Simulation summary

r2SCAN + T-matrix and Boltzmann transport predicts that F on C's site in 3C-SiC (F-43m) (charge +1, F relaxed off the site, no free-carrier scattering, 1e20 defects/cm³) (remark: this method missed its lab check on dopants that give free carriers; the defect's scattering is probably a little low; its structure depends on the supercell's size) has an avg. phonon-defect relaxation rate 1/τ_def (f = 2 THz) of 0.50 ns⁻¹, an avg. phonon-defect relaxation rate 1/τ_def (f = 3 THz) of 3.8 ns⁻¹, an avg. phonon-defect relaxation rate 1/τ_def (f = 4 THz) of 25 ns⁻¹, an avg. phonon-defect relaxation rate 1/τ_def (f = 6 THz) of 300 ns⁻¹, an avg. phonon-defect relaxation rate 1/τ_def (f = 8 THz) of 130 ns⁻¹ and an avg. phonon-defect relaxation rate 1/τ_def (f = 12 THz) of 110 ns⁻¹.
HSE06 (partly with r2SCAN force constants) + T-matrix and Boltzmann transport predicts that carbon vacancies in cubic diamond (C) (q = +2, n_def = 1 × 10²⁰ cm⁻³, no scattering by free carriers) (remark: the same calculation in r2SCAN missed its lab check on dopants that give free carriers; from a small supercell, whose images affect the defect strongly; a lower structure may have been missed; this charge state may not be the stable one) has an avg. phonon-defect relaxation rate 1/τ_def (f = 4 THz) of 0.66 ns⁻¹, an avg. phonon-defect relaxation rate 1/τ_def (f = 6 THz) of 3.7 ns⁻¹, an avg. phonon-defect relaxation rate 1/τ_def (f = 8 THz) of 14 ns⁻¹, an avg. phonon-defect relaxation rate 1/τ_def (f = 12 THz) of 120 ns⁻¹, an avg. phonon-defect relaxation rate 1/τ_def (f = 16 THz) of 230 ns⁻¹ and an avg. phonon-defect relaxation rate 1/τ_def (f = 24 THz) of 140 ns⁻¹.